| crystal | case | theory | remark | result |
|---|---|---|---|---|
| SiO2(101) surface (α-cristobalite) bearing 4.9 OH/nm² as single silanols | reaction O-MoOCl3* + H2S → O-MoOCl2(SH)* + HCl (co-reactant's ligand exchange; following O-H* + MoOCl4 → O-MoOCl3* + HCl; the grafted Mo is bonded to one O of the surface), surface cell area 1.63 nm² | transition-state theory on r2SCAN+rVV10 | this method missed its lab check on barriers; the products lie above the transition state | log10 of the rate constant of crossing the barrier in s⁻¹ (from the adsorbed state, 300 °C) 8.1; log10 of the rate constant of crossing the barrier in s⁻¹ (from the adsorbed state, 400 °C) 8.7 |
| otherwise chlorine-covered silicon (001)-(2×1) surface with SB steps in the rebonded configuration | reaction CH3* + H* → CH4(g) (recombinative desorption) at two neighbouring rebonded atoms at a step's foot (Si-CH3 and Ge-H), surface cell area 4.73 nm² | transition-state theory on HSE06-D3(BJ)//r2SCAN+rVV10 with a ωB97M-V cluster correction | r2SCAN+rVV10 missed its lab check on barriers | log10 of the rate constant of crossing the barrier in s⁻¹ (400 °C) -8.3; log10 of the rate constant of crossing the barrier in s⁻¹ (600 °C) -3.3; log10 of the rate constant of crossing the barrier in s⁻¹ (800 °C) -0.2; log10 of the rate constant of crossing the barrier in s⁻¹ (1000 °C) 2.0 |